First-principles data

| Crystal | Space group | System | Theory | net spin moment [Bohr magnetons per atom] |
|---|---|---|---|---|
| NiTaO4 | Cmmm | - | DFT-PBE | 0.2 |
| Cs2Ni2Cl3I3 | Cm | [001] axis strained uniaxially by +1% | hybrid DFT (HSE06) | 0.4 |